Q: What does r²SCAN give for tetragonal V₂Ru₅Rh in I4/mmm, No. 139?
A: The ρλ along the worst axis is 5.80 ×10⁻¹⁶ Ω m².

Q: What does r2SCAN+U give for trigonal NiPtRhO₆ in P3̄1c, No. 163?
A: The ρλ along the worst axis is 48.7 ×10⁻¹⁶ Ω m² and the spin polarization P of the electric current is -100 %.